First-principles data

With RPBE, we obtain for fluorine solute at the Σ11[11̄0](332) symmetrical tilt grain boundary in face-centered cubic copper (1 solute atom per 1.20 nm²) (remark: only its sign in r2SCAN was checked against measurements) a Rice-Wang change in the work of separation per solute atom (negative if embrittling) (solute left where the cleavage finds it) of -1.02 eV.

With r2SCAN, we obtain for Al solute at the Σ5(310)[001] STGB in bcc W (1 solute atom per 0.79 nm²) (remark: only its sign was checked against measurements) a Rice-Wang change in the work of separation per solute atom (negative if embrittling) (solute at its most stable site on either fracture surface) of -1.62 eV and a change in the work of separation per area (solute at its most stable site on either fracture surface) of -0.33 J/m².

With PBEsol, we obtain for Ge at the Σ5 (001) twist grain boundary in fcc Ir (one solute atom per 0.74 nm²) (remark: only its sign in r2SCAN was checked against measurements) a Rice-Wang change in the work of separation per solute atom (negative if embrittling) (solute left where the cleavage finds it) of -0.95 eV.

With r2SCAN, we obtain for Cu on the Al site at the coincidence interface between RhAl(110) and O-terminated α-quartz SiO₂(0001) (solute coverage 1 atom per 1.25 nm², 10:6 coincidence cell, 0° rotation, SiO₂ strained 0.9% and -1.1%) (remark: this method missed its lab check; an idealized interface, with no sites tried inside the SiO2; the partner has distorted; the conductor would break within itself first; the fracture surfaces are metastable; the bare oxygen-rich face may have a lower form) a Rice-Wang change in the work of separation per solute atom (negative if embrittling) (solute on the RhAl fracture surface) of -1.18 eV and a change in the work of separation per area (solute on the RhAl fracture surface) of -0.15 J/m².

Calculations on Sb impurity at the Σ7 (213̄0)[0001] symmetric tilt grain boundary in hexagonal close-packed Ru (1 solute atom per 0.61 nm²) with r2SCAN (remark: only its sign was checked against measurements; the host has moments that may be an artifact) yield a Rice-Wang change in the work of separation per solute atom (negative if embrittling) (solute at its most stable site on either fracture surface) of -2.07 eV and a change in the work of separation per area (solute at its most stable site on either fracture surface) of -0.54 J/m².

Calculations on Mn at the coincidence interface of Rh(111) with TiN(001) (one solute atom per 1.00 nm², matched at 16:11 surface cells, rotated by 4.3°, TiN strained by 2.4% and -0.8%) with RPBE (remark: the same calculation in r2SCAN missed its lab check; an idealized interface, with no sites tried inside the TiN) yield a Rice-Wang change in the work of separation per solute atom (negative if embrittling) (solute on the Rh fracture surface) of 0.00 eV.

With r2SCAN, we obtain for W substituting for Cu at the (211) twin boundary in θ-CuAl2 (one solute atom per 0.74 nm²) (remark: not checked against measurements; may depend strongly on the coverage) a Rice-Wang change in the work of separation per solute atom (negative if embrittling) (solute left where the cleavage finds it) of 0.14 eV, a change in the work of separation per area (solute left where the cleavage finds it) of 0.03 J/m² and a free-surface segregation energy from a substitutional site in bulk CuAl2 (negative if bound) (solute left where the cleavage finds it) of -0.60 eV.

Calculations on Al substituting for Si at the coincidence interface of Pnma NiSi(010) with Ta-terminated WC-type TaN(0001) (solute coverage 1 atom per 1.42 nm², 5:19 coincidence cell, 7.4° rotation, TaN strained 3.5% and -3%) with RPBE (remark: the same calculation in r2SCAN missed its lab check; an idealized interface, with no sites tried inside the TaN; the conductor would break within itself first) yield a Rice-Wang change in the work of separation per solute atom (negative if embrittling) (solute on the NiSi fracture surface) of -0.34 eV.

Calculations on Co substituting for Al at the Σ5 (310)[001] symmetric tilt grain boundary in RhAl with the CsCl structure (1 solute atom per 0.84 nm²) with PBEsol (remark: not checked against measurements) yield a Rice-Wang change in the work of separation per solute atom (negative if embrittling) (solute at its most stable site on either fracture surface) of 0.59 eV.

Calculations on B in an interstice of the coincidence-type interphase boundary between (110)-oriented tetragonal WSi₂ and (0001)-oriented, Ta-terminated WC-type TaN (solute coverage 1 atom per 0.71 nm², 4:9 coincidence cell, 0.2° rotation, TaN strained 3.1% and 2.3%) with PBEsol (remark: the same calculation in r2SCAN missed its lab check; an idealized interface, with no sites tried inside the TaN; the conductor would break within itself first) yield a Rice-Wang change in the work of separation per solute atom (negative if embrittling) (solute on the WSi2 fracture surface) of 0.14 eV.

Calculations on interstitial B at the (211) twin boundary in C11b MoSi₂ (1 solute atom per 0.85 nm²) with r2SCAN (remark: not checked against measurements) yield a Rice-Wang change in the work of separation per solute atom (negative if embrittling) (solute at its most stable site on either fracture surface) of -0.79 eV, a change in the work of separation per area (solute at its most stable site on either fracture surface) of -0.15 J/m² and a free-surface segregation energy from an interstitial site in bulk MoSi2 (negative if bound) (solute at its most stable site on either fracture surface) of -2.00 eV.

With r2SCAN, we obtain for IrAl(110) / TaN(0001) (WC type, Ta-terminated) coincidence interface containing interstitial O (solute coverage 1 atom per 1.14 nm², 9:16 coincidence cell, 5.9° rotation, TaN strained -0.4% and -4.2%) (remark: this method missed its lab check; an idealized interface, with no sites tried inside the TaN; the host has moments that may be an artifact; the conductor would break within itself first) a Rice-Wang change in the work of separation per solute atom (negative if embrittling) (solute on the IrAl fracture surface) of -0.06 eV and a change in the work of separation per area (solute on the IrAl fracture surface) of -0.01 J/m².

Calculations on B at the Ir/TaN coincidence phase boundary, (111) plane of Ir against the N-terminated (0001) plane of WC-type TaN (solute coverage 1 atom per 1.02 nm², 16:13 coincidence cell, 13.9° rotation, TaN strained 2.7% and 2.7%) with RPBE (remark: the same calculation in r2SCAN missed its lab check; an idealized interface, with no sites tried inside the TaN; the fracture surfaces are metastable) yield a Rice-Wang change in the work of separation per solute atom (negative if embrittling) (solute on the Ir fracture surface) of -0.12 eV.